First-principles data

V3IBr7 (Cm) by r2SCAN+U+rVV10 → electron effective mass along a 2.8 m_e, conduction-band effective mass along b 9.9 m_e
Au9AgPt2 (P4/mmm) by r2SCAN → width of the hyperbolic region 0.00 eV, mean imaginary part of the interband dielectric function from 800 to 2500 nm 28
eta-Ni3Mo3C by r2SCAN → V/N 11.8 Å³/atom
RuLa4Ge3 (Pmm2) by r2SCAN → magnetic moment 0.00 μB/atom
Ir3W2B5 (Imm2) by r2SCAN → ω_p 4.13 eV, rms electron group velocity at E_F 5.14 ×10⁵ m/s, figure of merit ρ_0λ 15.8 ×10⁻¹⁶ Ω m², minimum plasma frequency 3.42 eV, highest plasma frequency ω_p in any direction 4.58 eV, ρλ product along the best axis 13.8 ×10⁻¹⁶ Ω m²
Ag3FrS2 (P-3m1) by HSE06 → calculated direct band gap 3.26 eV, calculated band gap including spin-orbit coupling 2.87 eV, calculated smallest same-k valence-to-conduction gap with SOC 3.23 eV
Rb2CsSb2Cl9 (P-3m1) by HSE06 → calculated energy gap 2.81 eV
VCe2Na3Se6 (C2/m) by r2SCAN+rVV10 → average Na Bader charge 0.86 e, average Ce Bader charge 1.83 e, average V Bader charge 1.30 e, average Se Bader charge -1.26 e